DFT results

GGA-PBEsol predicts that the (100) surface of CdHg2STe2 (Imm2) (6.7 Å film) has a surface energy of 0.2 J/m2. GGA-PBEsol gives LaIrSbO$_{6}$ (P312, trigonal) a net spin moment of 0.1 μB/atom. SevenNet-l3i5 (machine-learned potential) predicts that a neutral Sc antisite on the Cu site ($\mathrm{Sc_{Cu}}$) in Sc$_{2}$PdCu (P4/mmm, tetragonal) (32-atom host supercell, chemical potentials taken from the elemental phases) has an E$_{form}$ of 1.3 eV. vdW-DF3-opt2 gives the (010) face of Pd$_{2}$Ni$_{3}$GeSi$_{3}$ (Amm2, orthorhombic) (thickness t = 16.1 Å) (remark: doubtful: it includes the strain energy of another functional's geometry) a surface energy of 1.8 J/m2. HSE gives a Pb substitutional on In ($\mathrm{Pb_{In}}$) (site 4 of 4) in In$_{4}$Ga$_{2}$As$_{3}$Sb$_{3}$ (P3m1, trigonal) (sublattice concentration 1/12) a calculated energy gap between occupied and unoccupied states of 0.000 eV. SOGGA11-X predicts that a Bi substitutional on Te ($\mathrm{Bi_{Te}}$) in Ba$_{6}$S$_{5}$Te (C2/m, monoclinic) (sublattice concentration 1/4) (remark: doubtful: differences from other cells or methods may come from unequal k-meshes, smearings or other settings) has a highest spin moment of any atom of 0.380 Bohr magnetons. r2SCAN+D4 gives a neutral Rb vacancy ($\mathrm{V_{Rb}}$) in RbC$_{3}$O$_{3}$ (C2/m, monoclinic) (28-atom supercell) a total spin magnetic moment of the cell of 1 Bohr magnetons and a highest spin moment of any atom of 0.101 Bohr magnetons. r2SCAN-L gives Pd$_{2}$GaS$_{3}$ (Cm, monoclinic) (remark: doubtful: it includes the strain energy of another functional's geometry) an E$_{form}$ of -0.5 eV per atom. GGA-PBEsol predicts that substitutional Zr ($\mathrm{Zr_{Au}}$) in face-centered cubic Au (sublattice concentration 1/27) (remark: doubtful) has a ΔE$_{sub}$ of -1.6 eV. r2SCAN+D3(BJ) gives a vanadium substitutional on Sr in SrHfO$_{3}$ (Pnma, orthorhombic) (sublattice concentration 1/8) a total spin magnetic moment of the cell of 3 Bohr magnetons and a highest spin moment of any atom of 2.360 Bohr magnetons. MACE-MPA-0 (machine-learned potential) gives SrRhO$_{6}$I (P312, trigonal) a volume per atom of 15 Å3/atom. HISS gives the (11-20) surface of BaRhTeO6 (P312) (7.8 Å film) a highest spin moment of any atom of 0.734 Bohr magnetons. GGA-PBEsol gives a neutral Sn antisite on the S site ($\mathrm{Sn_{S}}$) (site 2 of 3) in Li$_{2}$SnS$_{3}$ (C2/c, monoclinic) (24-atom host supercell, chemical potentials taken from the elemental phases) an E$_{form}$ of 2.0 eV. r²SCAN predicts that a neutral K vacancy ($\mathrm{V_{K}}$) (9-fold site) in K$_{6}$CdTe$_{4}$ (P6$_{3}$mc, hexagonal) (44-atom host supercell, chemical potentials taken from the elemental phases) has an E$_{form}$ of 2.8 eV. MACE-MPA-0 (machine-learned potential) predicts that Cu2HfS2Se (C2/m) (remark: without LO-TO splitting) has a highest-frequency Γ mode without LO–TO splitting of 335 cm⁻¹. HSE predicts that a neutral Y vacancy in Y2HfO5 (C2/c) (32-atom cell) has a calculated largest spacing between adjacent energy levels near the Fermi level of 3.307 eV, a calculated energy gap between occupied and unoccupied states of 1.906 eV, a total spin magnetic moment of the cell of 3 Bohr magnetons and a highest spin moment of any atom of 0.836 Bohr magnetons. MS0 gives the (110) face of Pd$_{2}$Ag$_{2}$Al (I4/mmm, tetragonal) (thickness t = 6.1 Å) a work function φ of 4.4 eV. GGA-PBEsol predicts that the (100) face of NpPd$_{2}$Si$_{2}$ (I4/mmm, tetragonal) (thickness t = 6.0 Å) (remark: not the ground state) has a net spin moment of 0.8 μB/atom. r2SCAN+rVV10 gives the (001) face of CrRu$_{3}$ (Pmmn, orthorhombic) (thickness t = 9.2 Å) a density of states within about 0.2 eV of the Fermi energy of 0.931 states/eV per atom. CAM-B3LYP gives FeTi2O5 (P-1) (remark: doubtful) a calculated largest spacing between adjacent energy levels near the Fermi level of 4.865 eV. PET-OMAD-S (machine-learned potential) gives a neutral N vacancy (next to 1 Mo, 2 Ti and 3 Zr) in Zr3TiMo2N6 (P-1) (36-atom cell, from the pure elements) an E$_{form}$ of 3.4 eV. HSE predicts that Cu$_{3}$AsS$_{4}$ (P-43m, cubic) has a density of states within about 0.4 eV of the Fermi energy of 0.138 states/eV per atom. HISS predicts that the (11-20) face of ordered KPbAs$_{0.5}$Sb$_{0.5}$ (P3m1, trigonal) (thickness t = 4.4 Å) has an ionization potential (IP) of 2.9 eV. GGA-PBEsol predicts that a Mo substitutional on Ni ($\mathrm{Mo_{Ni}}$) in CuAu-type NiPt (sublattice concentration 1/16) has a ΔE$_{sub}$ of -0.9 eV.